DFT results

PBEsol predicts that a 2-atom Re cluster on α-cristobalite SiO2(101) with 4.9 single silanols per nm² (unreacted with the surface) (remark: the same calculation in r2SCAN+rVV10 missed its lab check; rests on an intact structure that is metastable against reacting with the surface) has a heaped or upright minus flat-lying energy difference of -0.59 eV.
HSE06 predicts that the V_O–V_O pair in ordered Hf₀.₅Zr₀.₅O₂ (space group Pc) (O site with Hf×2, Zr×1 at ⟨d⟩ = 2.11 Å plus O site with Hf×2, Zr×2 at ⟨d⟩ = 2.19 Å, spin moment 1 μB at q = +3, 0 μB at q = +2, metastable configuration for q = +3) (remark: one charge is never the lowest (negative U); the pair isn't bound at some charges; such barriers missed their lab check, and real ones can be far lower) has an E_b (Marcus), electron capture, q = +3 of 0.30 eV.
LAK on r2SCAN geometries predicts that cubic SrTiO3 (Pm-3m) with W on 6.25% of the Ti sites (1.0×10²¹ cm⁻³) (periodic array of neutral dopants, at the undoped r2SCAN lattice, no spin-orbit coupling) (remark: not checked against measurements) has a band velocity at the Fermi surface normalized to the undoped band's (corrected for the dopant array's band folding) of 1.02, a spectral weight of the band crossing E_F after unfolding of 75 %, a projection of the band onto W atoms at the Fermi surface of 8.7 % and a percentage contribution of the replaced atom to the undoped band at the Fermi level of 6.1 %.
HSE06 + transition-state theory with a kT/h prefactor predicts that oxygen vacancy (V_O) close to the interface between amorphous Al₂O₃ and amorphous SiO₂ (5.2 Å into the amorphous Al2O3 from interface 1, total charge 0, reaction: among the atoms of the O vacancy + H2, a step that breaks Al-O, Al-H, Al-H, Al-O, Al-H and Al-O and forms Al-O, Al-O, Al-O and Al-H) (remark: one path at one site in one model; a more direct path may be much lower; the products have a lower arrangement; the end differs between HSE06 and r2SCAN; not checked against measurements) has a log10 k_−1 (k_−1 in s⁻¹, reverse step, ZPE-corrected) at 125 °C of 8.3 and a log10 k_−1 (k_−1 in s⁻¹, reverse step, ZPE-corrected) at 400 °C of 10.4.
r2SCAN on HSE06 geometries gives the Hᵢ–B_In pair in indium phosphide (InP) (charge 0, spin 1/2, about C3v symmetry, nucleus: In with 4 P at 2.54 to 2.55 Å, 2.54 Å from the atom with the most spin, mean of 3 alike) (remark: this charge is never the stable one; the isotropic part lacks core polarization; in a test radical the isotropic part was over 25% off the all-electron value) a Fermi contact hyperfine parameter a of ¹¹⁵In of -75.4 MHz and a ¹¹⁵In anisotropic HF coupling A_aniso (A∥ = A_iso + 2A_aniso) of -2.09 MHz.
PBE0-D3(BJ) predicts that the gas-phase reaction Ti(CF3)(OMe)3 → Ti(OMe)3 + CF3 has a reaction entropy at a temperature of 298 K and a pressure of 1 bar of 192 J/(mol K).
PBEsol ΔSCF on r2SCAN+rVV10 geometries predicts that an O atom (bonded to H and C) of intact adsorbed acetic acid on bare Si(111), with adatoms and rest atoms (2×2) (at a coverage of 0.65/nm²) (remark: not checked against measurements; the real surface's full reconstruction is left out; at best metastable, as a reacted form is lower; a bond of the surface opens) has an O 1s core-level shift with respect to the O atom bound to H and C in gaseous AcOH of -2.45 eV.
HSE06 gives the Fᵢ–V_Si pair in 4H-silicon carbide (space group P6₃mc) (lowest-energy configuration for each charge state) (remark: not checked against measurements) a relaxation volume in charge state -2 with the Fermi level at the valence band maximum of 9.0 Å^3, a ΔV_rel (q = -2, E_F = E_C) of 8.2 Å^3, a formation energy shift per percent of tensile biaxial (001) strain, q = -2, at E_F = E_V of -147 meV/%, a dE_f/dε for uniaxial stress ∥ [100] (ε > 0 in tension, q = -2, E_F = E_VBM, min. over orientations) of -74 meV/% and an upper limit over orientations of the formation energy vs. tensile strain slope, uniaxial stress along [100], charge -2, Fermi energy at the valence band edge of -50 meV/%.
RPBE//rev-vdW-DF2 gives RuH₂(PF₃)₄(a) → RuH₂(PF₃)₃(a) + PF₃(a) on oxygen-precovered ruthenium (0001) at 7.5 O nm⁻² (cell cross-section 1.59 nm^2) (remark: an earlier saddle may be higher; further bonds break past the saddle) a transition-state energy referenced to the vapor-phase reactant of 1.73 eV.
r2SCAN ΔSCF on r2SCAN+rVV10 geometries predicts that an N atom (bonded to 2 C and Si, and to Si of the surface) of intact adsorbed SiMe3(NMe2) on beta-Si₃N₄ (101̄0) (clean surface) (at a coverage of 0.76/nm²) (remark: its lab check passed, but had no case like this; a bond of the surface opens) has a binding energy E_b of the nitrogen 1s level with respect to the vacuum level of the surface without adsorbates (calibrated to one measured line) of 406.53 eV, a ΔE_B(N 1s) relative to the substrate line of 3.01 eV, a N 1s initial-state shift vs. the substrate line of 2.67 eV and a screening component of the substrate-referenced nitrogen 1s binding-energy shift of 0.34 eV.
r2SCAN+rVV10 with HSE06 band edges predicts that a H_Te center in ordered Mg₀.₇₅Cd₀.₂₅Te (space group P4̄3m) (ordered alloy, chemical potentials referenced to the elemental phases) (remark: not checked against measurements) has an E_form (E_F at midgap) of 2.81 eV and a ground-state defect charge for E_F − E_V = E_g/2 of 1 e.
rev-vdW-DF2 predicts that the surface reaction Ta(CH₃O)₅(ads) + H(ads) → Ta(CH₃O)₄(ads) + CH₃OH(ads) on N-terminated ε-TaN(101̄1) (remark: the saddle is only one stage's, and another may be higher; DFT didn't follow the whole path) has a d(Ta–O) at the transition state for the bond being cleaved of 3.13 Å, an O-H bond length in the transition state (forming bond) of 0.99 Å, a ν_imag of the transition state (magnitude, slab frozen) of 64 cm⁻¹, a net Bader charge of the adsorbate at the transition state of -0.18 e and a zero-point energy correction to the forward activation energy of 0.07 eV.
DD-PBE0 on HSE06 geometries predicts that an Au_Al center in aluminum nitride (AlN) (charge -1, spin 1/2, about C3v symmetry, nucleus: N with 3 Al at 1.86 Å and 1 Au at 2.15 Å, 2.15 Å from the atom with the most spin) has an a_iso(¹⁴N) of 20.9 MHz, a ¹⁴N dipolar HFCC A_dip (A∥ = A_iso + 2A_dip) of 15.2 MHz, an e²Qq/h (¹⁴N) of 3.52 MHz and a site spin magnetisation (Voronoi-cell integration) of 0.298 electrons.
PBEsol on HSE06 geometries predicts that Al on Ti's site next to interstitial H in rutile TiO2 (space group P42/mnm) (charge +1, spin 1/2, about C1 symmetry, nucleus: Al with 6 O at 1.87 to 1.96 Å, part of the defect, 1.94 Å from the atom with the most spin) has a ²⁷Al C_Q of -2.67 MHz and a site spin magnetisation (Voronoi-cell integration) of -0.004 electrons.
r²SCAN gives an O atom (bonded to 3 In; 3.11 Å from the defect) (the higher in coupling of 2 such) at an O vacancy with one H 2.6 Å away (charge -1; as H on metal; the missing O was bonded to 1 In, 1 Ga and 1 Zn; the metals nearest to the vacant site are In at 1.5 Å, Ga at 1.6 Å, Ga at 2.6 Å, Ga at 3.5 Å and Ga at 3.6 Å) in InGaZnO₄ in the amorphous phase (remark: such values missed their lab check; a learned potential made the glass; the structure isn't a minimum in HSE06; metals trap two of the electrons, and in HSE06 such forms are almost never as stable as charge +1) an oxygen-17 quadrupolar coupling C_Q of 5.12 MHz and an EFG tensor asymmetry of 0.80.
r²SCAN predicts that an O atom (bonded to 1 In, 1 Ga and 2 Zn; 3.27 Å from the defect) at interstitial H (charge -1; as a hydroxyl; nearest metals Zn at 2.3 Å, In at 2.6 Å, Ga at 2.8 Å, In at 2.9 Å and Zn at 3.0 Å) in amorphous In-Ga-Zn oxide (In:Ga:Zn = 5:1:3) (remark: such values missed their lab check; a learned potential made the glass; it may ionize in a larger cell; metals trap two of the electrons, and in HSE06 such forms are almost never as stable as charge +1) has an oxygen-17 quadrupolar coupling C_Q of 3.49 MHz and an EFG tensor asymmetry of 0.39.
r2SCAN on r2SCAN+rVV10 geometries predicts that intact adsorbed SiH(NMe2)3 on clean GaAs(110) (at a coverage of 0.74/nm²) has a ΔVL on adsorption with respect to the adsorbate-free substrate of -0.97 eV.
PBEsol predicts that adsorbed atomic Si on the (111) surface of Cu (space group Fm-3m) (unreconstructed, with the B step (close-packed, with a triangular microfacet), on the vicinal (332) surface with terraces 11.7 Å wide, one Si per 7.6 Å of step, with Si in the terrace's middle, bonded to 3 Cu of the terrace) (remark: converged only to about 0.04 eV) has a work function minus that of the bare surface of 0.05 eV.
RPBE predicts that a lone Zr adatom at a step of Ta(110) whose edge runs along a close-packed row has a relative energy of the lower-edge step site (terrace = 0) of -1.113 eV.
LAK ΔSCF on r2SCAN geometries gives an O atom (neighbours Ga at 1.88 Å (which has 4 O), Zn at 1.97 Å (4 O), Zn at 2.01 Å (3 O), Zn at 2.03 Å (4 O); 3.19 Å from the defect) at an O vacancy (charge +2; the missing O was bonded to 2 Ga and 1 Zn; nearest metals Zn at 2.3 Å, Ga at 2.9 Å, Ga at 2.9 Å, Zn at 3.0 Å and Zn at 3.2 Å) in amorphous oxide of Ga and Zn in the atomic ratio 1:5 (remark: not checked against measurements; a learned potential made the glass; includes a lasting rearrangement of the glass; without the cell's charged background, about 0.2 eV higher per unit of positive charge) an oxygen 1s core-level binding energy minus its mean value in the film without defects of 0.44 eV.
TASK gives In vacancy with 3 added H atoms near the amorphous HfO₂/amorphous In₂O₃ interface (within non-crystalline In₂O₃, 3.0 Å from interface no. 1) (remark: one site in one model; the glass itself may hold the carrier; the same calculation in HSE06 missed its lab check) a thermodynamic transition level ε(+2/0) relative to the valence band maximum of amorphous In₂O₃ of 0.40 eV.
HSE06 gives V_O near the a-SiO₂/β-Ga₂O₃(2̄01) interface (1.5 Å into the amorphous SiO2 from interface 1, total charge +1, reaction: among the atoms of Si-H-Si, a step that breaks Ga-O, O-Si and Si-H and forms Ga-O, Ga-O and O-H) (remark: one path at one site in one model; may include a change elsewhere in the stack; not checked against measurements) an E_FS − E_IS of 1.43 eV.
r²SCAN gives an O atom (bonded to 1 In and 3 Zn; 3.04 Å from the defect) at interstitial H (charge -1; as a hydroxyl; nearest metals Zn at 2.4 Å, Zn at 2.4 Å, Zn at 2.5 Å, Zn at 2.6 Å and Zn at 2.6 Å) in amorphous oxide of In and Zn in the atomic ratio 1:5 (remark: not checked against measurements; a learned potential made the glass; it may ionize in a larger cell; metals trap two of the electrons, and in HSE06 such forms are almost never as stable as charge +1; includes a lasting rearrangement of the glass; without the cell's charged background, about 0.2 eV higher per unit of positive charge; with the core hole its sign may differ) an O 1s binding energy shift in the initial-state approximation, relative to the O mean in the pristine film of 0.51 eV and an O 1s binding energy shift in the initial-state approximation, relative to the same atom without the defect of 0.04 eV.
r²SCAN gives an In atom (bonded to 6 O; 2.67 Å from the defect) at interstitial H (charge +1; as a hydroxyl; nearest metals Zn at 2.4 Å, Ga at 2.5 Å, In at 2.7 Å, Zn at 2.8 Å and Zn at 2.9 Å) in a-In–Ga–Zn–O with cation ratio In:Ga:Zn = 1:2:1 (remark: such values missed their lab check, which had only other elements; a learned potential made the glass) a C_Q (e²qQ/h) of ¹¹⁵In of -171 MHz and an EFG tensor asymmetry of 0.30.